DFT (PBEsol) gives a neutral Si antisite on the Ag site (Si_{Ag}) (site 4 of 4) in calcium silver aluminum silicide (CaAg₄Al₈Si) [P4mm] (relative to the pure elements, supercell of 28 atoms) a formation energy of 0.24 eV. MS-B86bl predicts that a neutral Cd monovacancy (V_{Cd}) (site 4 of 4) in ordered Cd₀.₅Hg₀.₁₂₅Zn₀.₃₇₅Se [Cm] (relative to the pure elements, supercell of 32 atoms) (remark: doubtful: it includes the strain energy of another functional's geometry) has a formation energy of 2.86 eV. DFT (PBEsol) predicts that a neutral As interstitial (Asᵢ) in ordered AlP₀.₈₇₅As₀.₁₂₅ [Pm] (relative to the pure elements, supercell of 32 atoms) has a formation energy of 3.72 eV. optB88-vdW predicts that a neutral O monovacancy (V_{O}) (6-fold site) in barium lanthanum tin oxide (Ba₃LaSn₂O₉) [P3̄m1] (relative to the pure elements, supercell of 30 atoms) (remark: doubtful: it includes the strain energy of another functional's geometry) has a formation energy of 0.38 eV. MACE-MPA-0 (machine-learned potential) gives a neutral Mn monovacancy (V_{Mn}) (site 1 of 3) in Nb-Mn-Ru compound Nb₆Mn₅Ru [Immm] (relative to the pure elements, supercell of 24 atoms) a formation energy of 1.75 eV. DFT (PBEsol) gives a neutral P-on-Rh antisite (14-fold site) in Sc2Rh5P2 [P4/mmm] (36-atom cell, from the pure elements) a formation energy of -0.47 eV. DFT (LDA) predicts that a neutral Te monovacancy (v_{Te}) (site 4 of 5) in Mo₃VS₃Te₅ [P1] (relative to the pure elements, supercell of 24 atoms) (remark: doubtful: it includes the strain energy of another functional's geometry) has a formation energy of 2.07 eV. DFT (r2SCAN) gives neutral F at an interstitial site (Fᵢ) in scandium iridium bismuth oxide (Sc₂IrBiO₈) [Cmmm] (relative to the pure elements, supercell of 24 atoms) (remark: not the ground state) a formation energy of -0.43 eV. r2SCAN+rVV10 gives a neutral Cd vacancy in Cd4Al6O12Te [I-43m] (46-atom cell, from the pure elements) (remark: doubtful) a formation energy of 6.08 eV. DFT (LDA) predicts that a neutral Zn monovacancy (V_{Zn}) in Ca-Zn compound CaZn [Cmcm] (Ca-rich limit, 24-atom supercell) (remark: doubtful: it includes the strain energy of another functional's geometry) has a formation energy of 0.39 eV. DFT (PBEsol) gives a neutral C antisite on the N site (C_{N}) (site 2 of 2) in Nb₈CN₃ [P3̄m1] (relative to the pure elements, supercell of 48 atoms) a formation energy of 1.01 eV. DFT (PBEsol) predicts that a neutral Te monovacancy (V_{Te}) (site 4 of 6) in magnesium cadmium zinc telluride (MgCd₂Zn₃Te₆) [Pm] (relative to the pure elements, supercell of 24 atoms) has a formation energy of 2.46 eV. DFT (PBEsol) predicts that a neutral W-on-As antisite (8-fold site) in WAs2 [C2/m] (36-atom cell, As-rich) has a formation energy of 2.77 eV. vdW-DF3-opt2 predicts that a neutral Hg monovacancy (V_{Hg}) in beryllium cadmium mercury sulfide (BeCdHgS₃) [P3m1] (relative to the pure elements, supercell of 24 atoms) (remark: doubtful) has a formation energy of 1.72 eV. DFT (PBEsol) predicts that a neutral Al monovacancy (V_{Al}) (site 2 of 3) in Sr-Pt-Ni-Al compound Sr₂Pt₃NiAl₄ [P4̄m2] (relative to the pure elements, supercell of 30 atoms) has a formation energy of 2.21 eV. DFT (PBEsol) predicts that neutral Xe at an interstitial site (Xeᵢ) in sodium mercury selenide (NaHgSe) [C2/m] (relative to the pure elements, supercell of 24 atoms) (remark: doubtful: the cell, or its vacuum, may be too small for this result) has a formation energy of 0.89 eV.